Calculated properties

## amorphous In-Ga-Zn-O (In:Ga:Zn = 4:1:1), In atom (bonded to 6 O; 3.87 Å from the defect) at interstitial H (charge -1; as H on metal; nearest metals In at 1.9 Å, In at 2.0 Å, In at 2.7 Å, In at 2.9 Å and In at 3.5 Å)
LAK on r2SCAN geometries results
remark: such values missed their lab check, which had only other elements; a learned potential made the glass; usually not the lowest form at this charge
¹¹⁵In nuclear quadrupole coupling constant (C_Q): -209 MHz

## bixbyite Y2O3, O_i-Si_Y associate, charge +1, C1 symmetry, local vibrational mode: the 5th highest of 5
r²SCAN results
remark: its lab check passed, but had no case like this; may lie within the host's longitudinal optical band
harmonic vibrational frequency shift on substituting ³⁰Si for the defect's ²⁸Si: -2.7 cm-1
harmonic ¹⁶O → ¹⁸O isotope shift for the defect O atom: -4.3 cm-1

## fluorinated (-111) facet of m-HfO2 carrying 18.3 F per square nanometre, reaction Hf(NH2)* + 3 F* → Hf vacancy + HfF3(NH2)(g) at a top Hf atom (originally bonded to 6 F; already out on the surface, 6.3 Å from its lattice site), reconstructed surface, 1.31 nm² cell
ωB97M-V//r2SCAN+rVV10 results
remark: not checked against measurements; the surface has many rebuilt forms, and lower ones may exist; the surface is metastable, as it has a lower form
energy required for desorption of the etch product: 2.89 eV

## CF2C(O)CHC(CF3)O* → CF3C(O)CHC(CF)O* + F* on θ-CuAl2(101) (Al/Cu-terminated)
harmonic transition-state theory on optB88-vdW//rev-vdW-DF2 results
remark: the same calculation in rev-vdW-DF2 missed its lab check on barriers; the saddle has no imaginary mode on a rigid slab
200 °C forward rate constant, log10(k/s⁻¹): 10.0
300 °C forward rate constant, log10(k/s⁻¹): 10.3
400 °C forward rate constant, log10(k/s⁻¹): 10.5
log10 of the reverse rate constant in s⁻¹ at 300 °C, per site at unit coverages: -10.4